Compound & Symmetry & System & Functional & Remark & Result & expt. \\
\hline
AuInS$_2$ & P3m1 & - & DFT-PBE & - & formation energy from the elements -0.25 eV atom⁻¹ & - \\
La$_2$MnVO$_6$ & R$\bar{3}$ & - & DFT-PBE & - & net magnetic moment μ 0.60 μB per atom & - \\
lanthanum(III) oxide & P6/mmm & - & GW (G₀W₀@PBEsol) & - & calculated E$_{gap}$ 2.74 eV & La2O3 (P-3m1): band gap 5.4 eV \\
SiPBr & Ima2 & - & r²SCAN+D3(BJ) & - & calculated E$_{gap}$ 1.19 eV & - \\
SnCdTe$_2$ & R$\bar{3}$m & - & DFT-PBE & - & formation energy from the elements -0.35 eV atom⁻¹ & - \\
ZrNbW$_2$N$_4$ & Pmm2 & biaxially strained by -1.5% in the (001) plane & DFT-r2SCAN & doubtful & ΔE vs. the undeformed cell 10.58 meV per atom & - \\
Co$_5$Pd$_3$ & C2/m & -4.5% [010] uniaxial strain & MEAM (force field) & - & V/N 12.5 Å³ per atom & - \\
Cs4BiNbI12 & R-3m & - & DFT-PBE & - & formation energy from the elements -1.10 eV atom⁻¹ & - \\